r2SCAN gives Np2CeLi3S6 (C2/m, No. 12) a mean Bader charge (Li) of 0.91 e, a mean Bader charge (Ce) of 1.83 e, a mean Bader charge (Np) of 1.87 e and a mean Bader charge (S) of -1.38 e. HSE06 gives interstitial C in amorphous Si3N4 (mean over sites) (remark: this method failed its lab check in oxides; a learned potential made the glass) a transition level above valence band (+1/-1) of 2.03 eV and a transition level below conduction band (+1/-1) of 2.18 eV. r2SCAN+rVV10 shifted to the HSE06 gap predicts that C8H5NiS5 (P21, No. 4) has a direct absorption at 589 nm of 25 per μm. r2SCAN + spin-orbit coupling gives ScFe2Ga2C (P4/mmm) a magnetic anisotropy constant of 0.076 MJ/m³ and a magnetic anisotropy energy of 0.019 meV per magnetic atom. r2SCAN gives SnIrHf (P-62m, No. 189) a field gradient Vzz (Hf) of -9.61 ×10²¹ V/m², a field gradient's asymmetry (Hf) of 0.77 and a quadrupole coupling size (Hf) of 783 MHz. r2SCAN with HSE06 band edges gives Al on Ti's site in Mg2TiO4 (P4122) (in the growth that favours it most) a formation energy with Fermi level in mid gap of 0.65 eV. r2SCAN+rVV10 predicts that Hg(NH2)Cl (mercury(II) amidochloride) (Pmma, No. 51) (at T = 300 K) has a median speed (heat carriers along the worst direction) of 1.1 km/s and a median lifetime (heat carriers along the worst direction) of 7.1 ps. r2SCAN+rVV10 predicts that CsKHgS2 (Cmme) has a field gradient Vzz (Hg) of -77.1 ×10²¹ V/m², a field gradient's asymmetry (Hg) of 0.10, a quadrupole coupling size (Hg) of 721 MHz and a highest NQR line (Hg) of 361 MHz. r2SCAN gives AuAg3Sr4 (Pmm2, No. 25) a width of hyperbolic range of 0.00 eV. r2SCAN+rVV10 predicts that Au2ScBaSb2 (P-3m1, No. 164) has a field gradient Vzz (Au) of 23.4 ×10²¹ V/m², a field gradient's asymmetry (Au) of 0.00, a quadrupole coupling size (Au) of 309 MHz and a highest NQR line (Au) of 154 MHz. r2SCAN predicts that AgPt2Ca8 (Cm, No. 8) has a universal anisotropy index of 2.0. r2SCAN + spin-orbit coupling gives InMnPt2 (I4/mmm, No. 139) an orbital moments (spins along c, Pt) of 0.038 μB, an orbital moments (spins along c, Mn) of 0.037 μB and an orbital moments (spins along a, Mn) of 0.024 μB. SCAN gives PtCe (Cmcm, No. 63) (remark: in its own antiferromagnetic order) a magnetic moment of 0.00 μB per atom. r2SCAN gives Zr3Au2Al (Fd-3m) a field gradient Vzz (Au) of 13.3 ×10²¹ V/m² and a field gradient's asymmetry (Au) of 0.00. r2SCAN+rVV10 predicts that the 197Au Mössbauer spectrum of CsK4AuBi2 (P63/mmc) has a quadrupole splitting (Au) of -4.95 mm/s, a field gradient Vzz (Au) of -46.6 ×10²¹ V/m² and a field gradient's asymmetry (Au) of 0.00. r2SCAN gives KNa2HgF8 (P2/m) a magnetic moment of 0.00 μB per atom. r2SCAN+rVV10 and r2SCAN predicts that HfP2S6 (R3, No. 146) has an electron polaron mass of 1.9 m_e. r2SCAN with HSE06 band edges predicts that K on Zr's site in ZrO2 (Pca21) (in the growth that favours it most) has a formation energy with Fermi level at valence band top (charge +3) of 3.19 eV, a formation energy with Fermi level at valence band top (charge +2) of 4.18 eV, a formation energy with Fermi level at valence band top (charge -1) of 6.78 eV, a formation energy with Fermi level at valence band top (charge -2) of 8.27 eV and a formation energy with Fermi level at valence band top (charge -3) of 9.85 eV. r2SCAN predicts that Pt2B (P63/mmc, No. 194) has a lowest plasmon of 23.88 eV. HSE06 predicts that O_As in SnSr3As4 (Pnma, No. 62) (Wyck. 4c, x/a = 0.18, y/b = 0.25, z/c = 0.79) has a transition level above valence band (+1/-1) of 0.66 eV and a transition level below conduction band (+1/-1) of 0.49 eV. r2SCAN+rVV10 predicts that a neutral Ga vacancy in Cu3Ga3Te4Se2 (C2) (site 4c at 0.12 1.0 0.86, Ga-rich) (remark: ends as Cu on Ga's site, 4.2 Å from a vacancy of Cu) has a change of net moment of 1 μB. r2SCAN + spin-orbit coupling gives HgCrIO6 (P312) an orbital moments (spins along [0 0.02 1], Cr) of -0.026 μB and an orbital moments (spins along [0 1 −0.02], Cr) of -0.025 μB. r2SCAN gives AlIrSc (Pnma, No. 62) a field gradient Vzz (Ir) of 9.53 ×10²¹ V/m² and a field gradient's asymmetry (Ir) of 0.60. r2SCAN gives LaTa7O19 (P-6c2) a hole Frohlich coupling of 5.99.